Simulation summary

formula  space group  method  Debye characteristic temperature from elastic data [K]
Al1 Cd1 Li1 Te3  Cm  DFT-PBEsol  172.3